compound; system; method; remark; result
a-Al₂O₃/a-SiO₂ stack; "Al atom (bonded to 4 O at 1.70 to 1.85 Å; 4.4 Å from the defect's centre; 1.2 Å into the amorphous Al2O3 from the interface) at interstitial H (charge +1; 0.4 Å into the amorphous Al2O3 from the interface) in a stack"; HSE06 ΔSCF; "atoms' shifts narrowly missed their lab check; one small model of the interface; the frozen core made Al's shifts 12% off in test molecules"; core-level Al 2p binding-energy shift (relative to the mean line inside the amorphous Al2O3 without the defect) 0.70 eV
monoclinic HfO₂(001) film with Ti₃AlC(001) top and bottom electrodes; "Al atom (bonded to 8 Ti at 2.79 to 3.01 Å and 1 Hf at 3.12 Å; in the electrode's outer plane) in a stack"; PBEsol ΔSCF on r2SCAN geometries; "atoms' shifts narrowly missed their lab check; one small model of the interface; the stack's own moments are left out; the frozen core made Al's shifts 12% off in test molecules"; "core-level Al 2p binding-energy shift (relative to the mean line inside the electrode) 0.02 eV; initial-state part of the Al 2p shift (relative to the mean line inside the electrode) 0.11 eV; final-state (screening) part of the Al 2p shift (relative to the mean line inside the electrode) -0.09 eV"